{"formula": "PaPb2Br8", "sg": "C2/m", "xc": "r2SCAN+rVV10", "electron band mass [m_0]": 34.00}
{"formula": "LiCs2P", "sg": "Cmcm", "xc": "r2SCAN+rVV10", "electron band mass [m_0]": 0.27}
{"formula": "NbLi3S4", "sg": "I-43m", "xc": "DFT-r2SCAN", "electron band mass [m_0]": 1.70}
{"formula": "C18H18Br2O10", "sg": "P-1", "xc": "r2SCAN+rVV10", "electron band mass [m_0]": 9.70}